First-principles data

[GFN1-xTB (tight binding)] Zr₄SSe₆Te (space group P3m1, trigonal), biaxial ε∥ = -0.5%, (0001) plane (remark: doubtful: it relaxed to a cell whose proportions differ from the given one's by over 8%): strain energy per atom = 0.295 meV per atom, average in-plane normal stress (+ tensile, − compressive) = -0.444 GPa